Calculated properties

[r2SCAN+D3(BJ)] ZrMoWO8 (P3m1): highest zone-centre vibration of the computed cell = 1042 cm⁻¹
[r²SCAN] ordered RbAuSe0.5S1.5 (Amm2): highest zone-centre vibration of the computed cell = 326.4 cm⁻¹, energy of mixing from RbAuS2 and RbAuSe2 in the P4/mbm structure = 3.915 meV/atom
[HSE06] MgFe2O3 (C2/m), under an applied pressure of 4.5 GPa (remark: not the ground state; doubtful): highest zone-centre vibration of the computed cell = 647.0 cm⁻¹, largest spin moment on one atom = 3.557 μB
[HSE06] Ga2Se3 (digallium triselenide) (Cm): highest zone-centre vibration of the computed cell = 309.3 cm⁻¹
[PET-OMat-S (machine-learned potential)] YGe (P21/m): highest zone-centre vibration of the computed cell = 203.1 cm⁻¹
[r2SCAN+D3(BJ)] Sn2TeSe4S2 (C2): highest zone-centre vibration of the computed cell = 293.6 cm⁻¹, energy of mixing from Sn2TeS6 and Sn2TeSe6 in the P-31m structure = 3.097 meV/atom
[PBEsol] ordered LiIn0.5Al0.5Se1.5S0.5 (Cm): highest zone-centre vibration of the computed cell = 420.6 cm⁻¹, energy of mixing from Li2InAlSe4 and Li2InAlS4 in the I-42m structure = 1.968 meV/atom
[r²SCAN] Mn3HgTe4 (P1), +3% uniaxial strain along [010]: highest zone-centre vibration of the computed cell = 186.5 cm⁻¹, largest spin moment on one atom = 4.513 μB, energy relative to the unstrained cell = 4.556 meV/atom, uniaxial stress, positive in tension = 1.531 GPa